DFT results

formula	system	functional	mean in-plane stress at the peak normal stress, tension positive [GPa]	τ on the boundary plane at the highest normal stress [GPa]
the Σ5 (310)[001] symmetric tilt grain boundary in bcc Mo	pulled along its normal at 0 K with the lateral lattice held, 52-site bicrystal 5.2 Å across at its narrowest with boundaries 13 Å apart, 520 eV cutoff	r2SCAN meta-GGA	16.6	0.0